Within rev-vdW-DF2, C2H2 on nitrogen-covered, Al-terminated θ-CuAl2(001) (N coverage 5.5 nm⁻²) (cell cross-section 1.46 nm^2) (remark: the surface itself rearranges; the layer rearranges into a higher form than its reference, and a lower one may exist; an adsorbed state may be short-lived) is found to have a net adsorbate charge (Bader partitioning of the electron density) of -1.67 e, a work function change upon adsorption, ΔΦ of -0.45 eV and a largest harmonic frequency of the adsorbed species of 2942 1/cm.